We ran r2SCAN+rVV10 on the (110) surface of B2 YAl (12.6 Å thin film) and found that its work function Φ is 3.58 eV.

We ran DFT (r2SCAN) on a film with its surfaces parallel to the (100) planes of BaSr8Ca4 (around 7 Å in thickness, indices relative to the ordered structure's axes, outermost Ca exchanged for Li) and found that its work function Φ is 2.58 eV.

When the (100) surface of TaNb2C3 in P4/nmm (4.7 Å thin film) is calculated with DFT (PBEsol), the work function Φ is 4.12 eV.

We ran HSE12s on the (001) surface of WCr in P4/nmm (12.0 Å thin film) and found that its work function Φ is 4.25 eV.

When the (10-10) surface of NbAuSe2 in P63/mmc (8.9 Å thin film) is calculated with hybrid DFT (HSE06) (remark: doubtful), the work function Φ is 4.34 eV.

We ran DFT (r2SCAN) on the (100) surface of Sc5Bi in Cmmm (8.9 Å film) and found that its work function Φ is 3.14 eV.

When the (110) surface of W4Mo4Cr in Fmmm (8.0 Å thin film) is calculated with hybrid DFT (HSE06), the work function Φ is 4.09 eV.

We ran WC on the (101) surface of MnFeAl4 in P4/mmm (11.3 Å thin film) (remark: doubtful) and found that its work function Φ is 4.16 eV.

When the (110) surface of Au3InSb2 in I4/mmm (11.2 Å film) is calculated with r2SCAN+SOC, the work function Φ is 4.70 eV.

We ran r2SCAN+SOC on the (100) surface of Ca2Pd3Sb2 in C2/m (14.9 Å thin film) and found that its work function Φ is 3.62 eV.

We ran rev-vdW-DF2 on the (100) surface of La2PtPd2 in Immm (12.4 Å thin film) and found that its work function Φ is 3.38 eV.

When the (110) surface of TaVW4 in P4/mmm (8.9 Å thin film) is calculated with hybrid DFT (HSE06), the work function Φ is 4.82 eV.

When the (0001) surface of TiGe2 in P6222 (11.3 Å film) is calculated with DFT (LDA), the work function Φ is 4.11 eV.

When the (110) surface of La3NTeSe in P21/m (7.6 Å thin film) is calculated with DFT (LDA), the work function Φ is 2.87 eV.

We ran DFT (PBEsol) on the (100) surface of AuSn5Sb4 in I4/mmm (8.5 Å film) and found that its work function Φ is 4.67 eV.

When a film with its surfaces parallel to the (100) planes of CeCu2Si2 (thickness ≈ 8 Å, La substituted for the outermost Ce) is calculated with HSE12s, the work function Φ is 3.83 eV.

When the (100) surface of YAg2GaAl in P4/nmm (8.3 Å thin film) is calculated with DFT (PBEsol), the work function Φ is 4.13 eV.

We ran hybrid DFT (HSE06) on a film with its surfaces parallel to the (001) planes of Ir2Ni (approximately 12 Å thick, {110} in cubic notation, with copper replacing the outermost iridium) and found that its work function Φ is 4.23 eV.

We ran mBEEF on the (100) surface of Ca2LaIr in Pnma (3.8 Å thin film) and found that its work function Φ is 2.71 eV.

We ran hybrid DFT (HSE06) on the (110) surface of PdNiCu in I4mm (5.6 Å film) (remark: doubtful: the cells may be in different spin or electronic states, so their differences needn't come from the stated change) and found that its work function Φ is 4.49 eV.

When the (110) surface of ScNbRuRh in F-43m (13.4 Å thin film) is calculated with r2SCAN+D3(BJ)-ATM, the work function Φ is 4.26 eV.

We ran DFT (r2SCAN) on the (001) surface of Co5Se8 in F-43m (9.7 Å thin film) and found that its work function Φ is 5.17 eV.

When the (101) surface of V5MoMn4 in P4/mmm (8.5 Å thin film) is calculated with hybrid DFT (HSE06), the work function Φ is 3.97 eV.

When the (10-10) surface of Rh2Au3Zn4 in P-3m1 (11.1 Å thin film) is calculated with vdW-DF3-opt1, the work function Φ is 4.94 eV.